Calculated properties

We ran DFT-r2SCAN on the (101) facet of Zn$_{4}$PtHf$_{5}$ in P4/mmm (6.5 Å film) and found that its work function is 4.12 eV. We ran DFT-PBEsol on a (0001) thin film of LaMg$_{3}$ (about 8 Å thick, with Sc for the outermost La) and found that its work function is 3.65 eV. We ran DFT-PBEsol on a (110) thin film of IrSc$_{2}$Mg (about 9 Å thick (on the ordered crystal's own axes), with Ru for the outermost Ir) and found that its work function is 3.73 eV. We ran DFT-r2SCAN on the (110) facet of Pd$_{4}$Ti in I4/m (13.1 Å film) and found that its work function is 4.37 eV. We ran r²SCAN+SOC on the (101) facet of Ga$_{4}$CuPt in P4/mmm (10.1 Å film) and found that its work function is 4.31 eV. We ran DFT-r2SCAN on the (11$\bar{2}$0) facet of Al$_{4}$AgCo$_{2}$Ir in R$\bar{3}$m (6.3 Å film) and found that its work function is 4.91 eV. We ran DFT-PBEsol on the (001) facet of CoCr$_{3}$ in Cmcm (4.0 Å film) (remark: doubtful) and found that its work function is 4.85 eV. When the (001) facet of SnGaAu$_{3}$ in P2$_{1}$/m (8.6 Å film) is calculated with GAM, the work function is 4.20 eV. We ran DFT-HSE06 on the (100) facet of Cu$_{2}$NiMn in I$\bar{4}$m2 (5.4 Å film) and found that its work function is 4.23 eV. When the (100) facet of ZrNi$_{2}$Ge$_{2}$ in P4/nmm (3.8 Å film) is calculated with DFT (LDA), the work function is 4.72 eV. When the (10$\bar{1}$0) facet of AlCrTaC in P6$_{3}$mc (10.3 Å film) is calculated with DFT-r2SCAN, the work function is 4.25 eV. We ran GAM on the (100) facet of Ga$_{3}$PtSr in Cmcm (6.3 Å film) and found that its work function is 3.78 eV. We ran BEEF-vdW on the (100) facet of Ni$_{3}$Mn in I4/mmm (5.2 Å film) (remark: not the ground state) and found that its work function is 4.87 eV. We ran DFT-r2SCAN on the (001) facet of Cu$_{6}$Pd$_{5}$Fe in Immm (5.7 Å film) and found that its work function is 4.80 eV. We ran vdW-DF2 on the (100) surface of Pb4CdS5 in Immm (6.1 Å film) and found that its work function is 4.91 eV. We ran mBEEF on the (100) surface of Y3GeC in Cmcm (7.4 Å film) (remark: doubtful: the cells may differ in a second way, such as a distortion that only some of them made, so their differences needn't come from the stated change) and found that its work function is 2.73 eV. We ran DFT-r2SCAN on a (110) thin film of Au$_{4}$Si (about 8 Å thick, with Cd for the outermost Au) and found that its work function is 3.77 eV. We ran DFT-r2SCAN on the (10-10) surface of Ti2Si in P-62m (5.9 Å film) and found that its work function is 4.05 eV. When the (100) facet of Ag$_{2}$BaBSe$_{4}$ in I$\bar{4}$2m (17.0 Å film) is calculated with DFT-PBEsol, the work function is 5.11 eV. We ran DFT-PBEsol on the (010) facet of Sn$_{2}$Pd$_{5}$ in Ibam (12.5 Å film) and found that its work function is 4.45 eV. When the (100) facet of CoPrGe in P4/nmm (4.1 Å film) is calculated with DFT-PBEsol, the work function is 3.17 eV. When the (10-11) surface of Sn4Bi2P in R-3m (11.0 Å film) is calculated with r²SCAN+rVV10, the work function is 4.18 eV. We ran DFT-r2SCAN on the (100) surface of UAsS in I4/mmm (7.6 Å film) (remark: doubtful) and found that its work function is 4.80 eV. When an ultrathin sheet of ReMoS$_{3}$Se in Cm (3 layers) is calculated with optB88-vdW (remark: doubtful), the work function is 4.20 eV.